Calculated properties

La2InGe (Amm2)
functional: HSE06
remark: doubtful: it includes the strain energy of another functional's geometry
formation energy: -0.8 eV/atom

tetragonal BaHN (I4mm)
functional: HSE06
calculated band gap: 2.7 eV

Ba4Mg2Sb3As (Cm)
functional: WC
volume: 36 Å³/atom

trigonal Mg₂Na₂Si₂O₇ (P3̄1m)
functional: B1WC
calculated band gap: 5.7 eV